Task: estimate the PBEsol result for Ti8ZnCd in Cmmm (remark: doubtful: it relaxed to a cell whose proportions differ from the given one's by over 8%).
Answer: longitudinal sound velocity vl (polycrystalline) 5.359 km s⁻¹, polycrystalline transverse sound velocity 2.586 km s⁻¹ and Debye temperature from elastic constants 339.4 K